Crystal & Case & Theory & Remark & Result \\
\hline
free-standing (001) slab of antipolar orthorhombic (Pbca) Hf0.5Zr0.5O2 with 6 cation layers & indices in the a, b, c = 10.0, 5.2, 5.1 Å setting, Hf/Zr alternating plane by plane, after adsorption of 2 H2O per side per 53 Å² cell & r2SCAN+rVV10 & not checked against measurements & relative energy (references: bulk monoclinic P21/c and free H2O, 0 K) 194.4 meV per cation; energy of the parent bulk crystal relative to the bulk monoclinic (P21/c) phase 22.0 meV per cation \\
freestanding ZrO2 membrane with (001) faces and 6 cation layers, derived from the monoclinic P21/c polymorph & 27 Å² surface cell, 4 H2O added to each of the top and bottom faces & one-shot HSE06 on r2SCAN+rVV10 orbitals and geometries & not checked against measurements & relative energy (references: bulk monoclinic P21/c and free H2O, 0 K) -187.0 meV per cation \\
freestanding HfO2 membrane with (-111) faces and 3 cation layers, derived from the monoclinic P21/c polymorph & 44 Å² surface cell, 4 H2O added to each of the top and bottom faces & r2SCAN+rVV10 & not checked against measurements & relative energy (references: bulk monoclinic P21/c and free H2O, 0 K) -180.0 meV per cation \\